[r²SCAN] tetragonal YSc4Ga5 (P4/mmm, no. 123): real part of the dielectric constant at a wavelength of 633 nm = -1.1, imaginary part of the dielectric function at 633 nm = 26
[r2SCAN+U+rVV10] Rb2TlVI6 (R-3): hull distance = 43 meV atom⁻¹, calculated density = 4.70 g/cc, E_form (SOC) = -1.002 eV atom⁻¹
[r²SCAN] tetragonal Y2MnAlC (P4/mmm, no. 123): yttrium 4d occupation number per atom = 2.1, occupied Y 4d band centre relative to EF = -2.20 eV, manganese 3d occupation number per atom = 5.5, occupied Mn 3d band centre relative to EF = -2.89 eV, aluminum 3p occupation number per atom = 2.4, occupied Al 3p band centre relative to EF = -1.66 eV
[r²SCAN] TaV2Ga (P4/mmm) (remark: With all its spins parallel, the crystal lies 76 meV per spin above this order in r2SCAN, which is far less than in the model. So its spins don't follow the model, and none of these values can be relied on): average spin moment per V atom including induced moments = 1.56 μ_B